1. Cs4TlAg3F12 in Im-3m: r²SCAN volume 18.2 Å³/atom
2. Pb2HgO2(SO4) in #5: r²SCAN volume 16.8 Å³/atom
3. NaGaCl3 in #11: r2SCAN+rVV10 volume 25.8 Å³/atom
4. Zr2TiZn2 in #65: r²SCAN volume 18.8 Å³/atom
5. Ca2Ge2Si in #12: r²SCAN volume 22.9 Å³/atom
6. Rb2SBr6 in #225: r2SCAN+rVV10 volume 30.6 Å³/atom
7. CaLaFeO4 in #20: r2SCAN+U volume 13.1 Å³/atom
8. Ti3Cu4Ge4 in #71: r²SCAN volume 14.5 Å³/atom